DFT results

Crystal; Space group; Case; Theory; Electronic density of states near the Fermi level (within about 0.2 eV) [states/eV per atom]; Spin polarisation near the Fermi level [%]; Maximum site-projected spin moment [μB]
(100) tetragonal BaFe₂Si₂ surface; I4/mmm; 8.1 Å slab; PBEsol; 0.729; -30.16; 1.663